According to DD-RSH-CAM, a niobium atom occupying a carbon lattice site in 4H-SiC (at the 2a Wyckoff position with 4 Si nearest neighbours, average distance 1.89 Å) has a minimum Nb–Si interatomic distance in charge state 0 of 2.25 Å, a Nb off-site displacement, q = 0 of 1.02 Å, a minimum Nb–C interatomic distance in charge state -1 of 2.25 Å and a Nb off-site displacement, q = -1 of 1.00 Å.
According to DD-RSH-CAM, a niobium atom occupying a silicon lattice site in ordered Ge0.25Si0.75 (P-4m2, No. 115) (ordered alloy, host site 2g (neighbors: 2 × Si, 2 × Ge, ⟨d⟩ = 2.38 Å)) has a minimum Nb–Si interatomic distance in charge state +1 of 2.45 Å, a Nb off-site displacement, q = +1 of 0.90 Å, a minimum Nb–Si interatomic distance in charge state 0 of 2.46 Å, a Nb off-site displacement, q = 0 of 0.52 Å, a minimum Nb–Si interatomic distance in charge state -1 of 2.49 Å and a Nb off-site displacement, q = -1 of 0.02 Å.